{"formula": "orthorhombic BaLaCuTeSeS", "sg": "Pnma", "xc": "r²SCAN+rVV10 shifted to the HSE06 gap", "theoretical onset–gap separation (E_onset − E_gap) [eV]": 0.33, "direct absorption edge (α = 10 μm⁻¹) [eV]": 2.74, "direct absorption coefficient at 589 nm [per μm]": 2.1, "ideal solar cell efficiency η (thickness L = 0.5 μm, direct absorption) [%]": 19.7}
{"formula": "Li2MnCl6", "sg": "P21/c", "xc": "r²SCAN+U shifted to the HSE06 gap", "theoretical onset–gap separation (E_onset − E_gap) [eV]": 0.07, "direct absorption edge (α = 10 μm⁻¹) [eV]": 2.46, "direct absorption coefficient at 589 nm [per μm]": 0.00, "ideal solar cell efficiency η (thickness L = 0.5 μm, direct absorption) [%]": 17.8}
{"formula": "K3Y3TeS8", "sg": "R-3m", "xc": "r²SCAN+rVV10 shifted to the HSE06 gap", "theoretical onset–gap separation (E_onset − E_gap) [eV]": 0.17, "direct absorption edge (α = 10 μm⁻¹) [eV]": 2.71, "direct absorption coefficient at 589 nm [per μm]": 0.00, "ideal solar cell efficiency η (thickness L = 0.5 μm, direct absorption) [%]": 9.1}
{"formula": "orthorhombic rubidium selenide (Rb2Se)", "sg": "Pnma", "xc": "r²SCAN+rVV10 shifted to the HSE06 gap", "theoretical onset–gap separation (E_onset − E_gap) [eV]": 0.18, "direct absorption edge (α = 10 μm⁻¹) [eV]": 3.82, "direct absorption coefficient at 589 nm [per μm]": 0.00, "ideal solar cell efficiency η (thickness L = 0.5 μm, direct absorption) [%]": 5.4}
{"formula": "orthorhombic BaCu2Te2", "sg": "Pnma", "xc": "r²SCAN+rVV10 shifted to the HSE06 gap", "theoretical onset–gap separation (E_onset − E_gap) [eV]": 0.34, "direct absorption edge (α = 10 μm⁻¹) [eV]": 2.34, "direct absorption coefficient at 589 nm [per μm]": 6.9, "ideal solar cell efficiency η (thickness L = 0.5 μm, direct absorption) [%]": 23.6}
{"formula": "monoclinic K2CaPaS4", "sg": "P2/m", "xc": "r²SCAN+rVV10 shifted to the HSE06 gap", "theoretical onset–gap separation (E_onset − E_gap) [eV]": 0.28, "direct absorption edge (α = 10 μm⁻¹) [eV]": 4.82, "direct absorption coefficient at 589 nm [per μm]": 0.36, "ideal solar cell efficiency η (thickness L = 0.5 μm, direct absorption) [%]": 13.0}
{"formula": "monoclinic OsO2F3", "sg": "Pc", "xc": "r²SCAN+rVV10 shifted to the HSE06 gap", "theoretical onset–gap separation (E_onset − E_gap) [eV]": 0.00, "direct absorption edge (α = 10 μm⁻¹) [eV]": 2.39, "direct absorption coefficient at 589 nm [per μm]": 0.00, "ideal solar cell efficiency η (thickness L = 0.5 μm, direct absorption) [%]": 12.8}
{"formula": "monoclinic BaCu2H4", "sg": "Cc", "xc": "r²SCAN shifted to the HSE06 gap", "theoretical onset–gap separation (E_onset − E_gap) [eV]": 0.59, "direct absorption edge (α = 10 μm⁻¹) [eV]": 2.95, "direct absorption coefficient at 589 nm [per μm]": 0.00, "ideal solar cell efficiency η (thickness L = 0.5 μm, direct absorption) [%]": 5.5}
{"formula": "monoclinic AgPH2Se2", "sg": "C2/m", "xc": "r²SCAN+rVV10 shifted to the HSE06 gap", "theoretical onset–gap separation (E_onset − E_gap) [eV]": 0.56, "direct absorption edge (α = 10 μm⁻¹) [eV]": 3.24, "direct absorption coefficient at 589 nm [per μm]": 0.00, "ideal solar cell efficiency η (thickness L = 0.5 μm, direct absorption) [%]": 10.1}
{"formula": "monoclinic Ba3YMo2O9", "sg": "C2/m", "xc": "r²SCAN+U shifted to the HSE06 gap", "theoretical onset–gap separation (E_onset − E_gap) [eV]": 0.38, "direct absorption edge (α = 10 μm⁻¹) [eV]": 3.03, "direct absorption coefficient at 589 nm [per μm]": 6.5, "ideal solar cell efficiency η (thickness L = 0.5 μm, direct absorption) [%]": 23.2}
{"formula": "Sr2Bi2O2Se3", "sg": "C2/m", "xc": "r²SCAN shifted to the HSE06 gap + SOC", "theoretical onset–gap separation (E_onset − E_gap) [eV]": 0.05, "direct absorption edge (α = 10 μm⁻¹) [eV]": 1.95, "ideal solar cell efficiency η (thickness L = 0.5 μm, direct absorption) [%]": 31.0}
{"formula": "orthorhombic La3MoO7", "sg": "P2_12_12_1", "xc": "r²SCAN+U shifted to the HSE06 gap", "theoretical onset–gap separation (E_onset − E_gap) [eV]": 0.19, "direct absorption edge (α = 10 μm⁻¹) [eV]": 3.38, "direct absorption coefficient at 589 nm [per μm]": 0.00, "ideal solar cell efficiency η (thickness L = 0.5 μm, direct absorption) [%]": 9.3}